{"compound": "intermetallic Ru₂Ir₂Cu₃Al₇", "space_group": "P4mm, #99", "system": "+2.4% biaxial strain in the (100) plane", "method": "PET-OMAD-S (machine-learned potential)", "strain-induced change in total energy [meV atom⁻¹]": 10.66, "mean in-plane stress (negative in compression) [GPa]": 5.302}
{"compound": "Ca₃TiCP₂", "space_group": "P6̄m2, #187", "method": "SevenNet-l3i5 (machine-learned potential)", "elastic stiffness constant C44 [GPa]": 32.70, "highest Γ-point phonon frequency of the simulation cell [cm^-1]": 453.6}
{"compound": "Sr2Hg2CTe", "space_group": "P-6", "method": "r²SCAN+rVV10", "calculated band gap [eV]": 0.0}
{"compound": "indium gallium arsenide In₂GaAs₃", "space_group": "I4̄m2, #119", "system": "-0.8% biaxial strain in the (001) plane", "method": "PBE", "average volume per atom [Å^3/atom]": 27}
{"compound": "intermetallic CrGa₄", "space_group": "Im3̄m, #229", "method": "PBE+rVV10L", "average volume per atom [Å^3/atom]": 18}
{"compound": "Ag", "space_group": "Fm3̄m, #225", "method": "GFN1-xTB (tight binding)", "G_VRH [GPa]": 23.56, "polycrystalline Young's modulus (Hill) [GPa]": 66.05, "elastic stiffness constant C11 [GPa]": 132.0, "elastic stiffness constant C12 [GPa]": 102.4, "elastic stiffness constant C44 [GPa]": 32.13, "experiment": "shear modulus 30.3 GPa (fcc), Young's modulus 79 GPa (fcc), C11 124 GPa (single crystal, 300 K), C12 89.7 GPa (fcc, single crystal, 298 K), C44 46.1 GPa (single crystal)"}
{"compound": "Bi₂Te₂S", "system": "freestanding sheet, +3.6% uniaxial strain along a shortest lattice vector, other dimensions held", "method": "HSE06", "calculated band gap [eV]": 1.3}
{"compound": "W₂NbS₅Se", "system": "freestanding sheet", "method": "LDA", "mean density of states in a window of roughly ±0.2 eV centred on EF [states/eV per atom]": 0.353}
{"compound": "W₂Se₃S", "system": "freestanding sheet, +1% biaxial strain in its plane", "method": "r²SCAN+rVV10", "remark": "doubtful", "CBM depth below vacuum [eV]": 4.1}
{"compound": "ruthenium cobalt silicide RuCo₃Si₈", "space_group": "R3̄m, #166", "system": "at 5 GPa", "method": "r2SCAN", "calculated band gap [eV]": 0.0}
{"compound": "Ti6CN5", "space_group": "C2/m", "method": "PET-OMAD-S (machine-learned potential)", "ΔEf [eV/atom]": -1.8}
{"compound": "LuTiSeO₆", "space_group": "P312, #149", "method": "PBEsol", "ΔEf [eV/atom]": -2.3}
{"compound": "Hf2SSe3", "system": "sheet", "method": "r²SCAN+rVV10", "directional harmonic mean hole mass ⟨1/mh*⟩⁻¹ [m_e]": 0.214}
{"compound": "RuBC", "space_group": "P63mc", "method": "PET-OMat-S (machine-learned potential)", "G_VRH [GPa]": 78.30, "polycrystalline Young's modulus (Hill) [GPa]": 216.4, "elastic stiffness constant C11 [GPa]": 623.2, "elastic stiffness constant C12 [GPa]": 174.3, "elastic stiffness constant C13 [GPa]": 149.5, "elastic stiffness constant C33 [GPa]": 555.1}
{"compound": "tungsten molybdenum rhenium sulfide W₂MoReS₈", "space_group": "P6̄m2, #187", "system": "+1.5% shear strain between [1-100] and [11-20]", "method": "GFN1-xTB (tight binding)", "mean density of states in a window of roughly ±0.4 eV centred on EF [states/eV per atom]": 0.221, "strain-induced change in total energy [meV atom⁻¹]": 0.547, "shear stress τ [GPa]": 0.694}
{"compound": "Mo₄S₃Se₄Te", "space_group": "Cm, #8", "method": "r²SCAN+D3(BJ)", "directional harmonic mean hole mass ⟨1/mh*⟩⁻¹ [m_e]": 0.996}
{"compound": "gallium aluminum nitride Ga₃AlN₄", "space_group": "P3m1, #156", "method": "PBEsol", "remark": "without LO-TO splitting", "highest-frequency Γ mode without LO–TO splitting [cm^-1]": 757}
{"compound": "sodium lithium chloride NaLiCl₂", "space_group": "Amm2, #38", "method": "PBEsol", "average volume per atom [Å^3/atom]": 20}
{"compound": "palladium platinum silicide PdPt₃Si₄", "space_group": "Amm2, #38", "method": "MACE-MPA-0 (machine-learned potential)", "G_VRH [GPa]": 69.73, "polycrystalline Young's modulus (Hill) [GPa]": 185.4}
{"compound": "Rb₂VCS", "space_group": "P6̄m2, #187", "method": "PBEsol", "ΔEf [eV/atom]": 0.3}
{"compound": "tetragonal WSi₂", "system": "-1.5% uniaxial strain along [100]", "method": "PET-OMAD-S (machine-learned potential)", "lowest Γ-point phonon frequency excluding acoustic modes (imaginary reported as negative) [cm^-1]": 262.7}
{"compound": "vanadium cobalt boride V₃Co₂₀B₆", "space_group": "Fm3̄m, #225", "method": "PBE", "average volume per atom [Å^3/atom]": 10}
{"compound": "TiMo2SnS8", "space_group": "C2/m", "system": "+2.25% uniaxial strain along [100]", "method": "PBE", "mean density of states in a window of roughly ±0.4 eV centred on EF [states/eV per atom]": 0.479}
{"compound": "PbHg₃SeTe₃", "space_group": "P4/mmm, #123", "system": "at 4.5 GPa", "method": "PBEsol", "relative change in volume ΔV/V0 [%]": -6.694}